Formula, Symmetry, Case, Method, Remark, Result
InAl3P4 (indium aluminum phosphide), "Cm, No. 8", "(010)-oriented surface, 9.8 Å film", r2SCAN+D4, -, surface energy 0.95 J/m²
Zn5S4Se, "I-4, No. 82", -, DFT-HSE06, -, density 4.312 g/cm³; average nearest-neighbor distance ⟨dNN⟩ 2.360 Å; a-axis lattice constant 8.664 Å; c 5.480 Å; average distance from Zn to its 4 nearest neighbors 2.374 Å
Sr2Sn, Pnma, "(001) surface, 20.0 Å film", HSEsol, -, theoretical Eg (direct) 0.400 eV
intermetallic Sr3Mg4La, "P4/mmm, No. 123", -, PET-MAD-S 1.6 (machine-learned potential), -, V/N 35.6 Å³/atom
Zr4Ta2SiC4, "C2/m, No. 12", -, MACE-MPA-0 (machine-learned potential), -, polycrystalline shear wave velocity 3.483 km/s; Debye temperature derived from elastic moduli 473.8 K
Y2C (diyttrium carbide), -, "thin (11-20)-oriented layer, about 7 Å thick", DFT-HSE06, doubtful: this k-mesh is coarse for a metal, work function 2.79 eV
CaNi2P2O8, "R-3, No. 148", "sodium-for-calcium substitution, 1 in 4", DFT-HSE06, -, theoretical largest energy gap near the Fermi level 5.305 eV; theoretical HOMO-LUMO gap 0.000 eV; net magnetic moment of the simulation cell (spin only) 1 μB; maximum site-projected spin moment 1.775 μB
intermetallic Sc4CoPd2Zn, "R-3m, No. 166", -, AM05, -, N(E) within ~0.2 eV of EF 0.632 states/eV per atom